Computed values

| Formula | Case | Theory | Remark | Base-10 logarithm of the binding constant K at 25 °C |
|---|---|---|---|---|
| the aqueous equilibrium [In(H2O)6]³⁺ + C4H5NO4²⁻ ⇌ [In(C4H5NO4)(H2O)4]⁺ + 2 H2O | ligand, in any protonation state: iminodiacetate | PBE0-D3(BJ)/SMD//B3LYP-D4 with no outer waters | the same calculation in ωB97M-V/SMD missed its lab check; the method's mean absolute error on like measurements is 8.8 log units | 28.5 |